Simulation summary

GaBrI₂ in C2/m, P = 4.5 GPa; r2SCAN+D3(BJ) (remark: without LO-TO splitting); top optical phonon: 300 cm-1
In2GaAlP4 in P3m1, at 4 GPa; DFT-r2SCAN (remark: without LO-TO splitting); top optical phonon: 464 cm-1
YRu2P2 in I4/mmm; DFT-PBEsol (remark: without LO-TO splitting); top optical phonon: 434 cm-1
CdCu₂SiS₂Te₂ in C2, +2% axial strain along [001] at fixed cross-section; DFT-r2SCAN (remark: without LO-TO splitting); top optical phonon: 452 cm-1
Sn₃ZrS₇Se in P3m1; rVV10 (remark: without LO-TO splitting); top optical phonon: 328 cm-1
Sc₂BN₃ in C2/m; DFT-r2SCAN (remark: without LO-TO splitting); top optical phonon: 1055 cm-1
RuO₂ in P4₂/mnm; DFT (LDA) (remark: without LO-TO splitting); top optical phonon: 740 cm-1; vs measured: highest zone-centre phonon = 716 cm⁻¹ (rutile, single crystal, B2g, highest of Raman-active modes only, Raman scattering)
Lu₄C₂SbAs in P6̄m2; DFT-PBEsol (remark: without LO-TO splitting); top optical phonon: 512 cm-1
Sn2Cd3S2Te3 in C2/m, on the lattice of Sn2Ge3S2Te3; DFT-r2SCAN (remark: without LO-TO splitting); top optical phonon: 253 cm-1
CrMo2Fe6Si3 in Immm; DFT-r2SCAN (remark: doubtful: it relaxed to a cell whose proportions differ from the given one's by over 8%; without LO-TO splitting); top optical phonon: 353 cm-1
InCdCrF₆ in P312, fixed MoCdInF₆ cell; DFT-r2SCAN (remark: without LO-TO splitting); top optical phonon: 487 cm-1
InTe in Fm-3m, +2.4% biaxial strain in the (111) plane, other dimensions held; DFT-r2SCAN (remark: without LO-TO splitting); top optical phonon: 69 cm-1
CdZr₂ in P6₃/mmc, fixed Zr₂In cell; MACE-MPA-0 (machine-learned potential) (remark: without LO-TO splitting); top optical phonon: 167 cm-1
Mg3PI3 in Pm; DFT-PBEsol (remark: without LO-TO splitting); top optical phonon: 414 cm-1
Fe₂YP₂ in I4/mmm; DFT-r2SCAN (remark: without LO-TO splitting); top optical phonon: 422 cm-1
monoclinic NbAlO₄ in C2/m, [010] axis strained uniaxially by +1.5%; DFT-PBEsol (remark: without LO-TO splitting); top optical phonon: 920 cm-1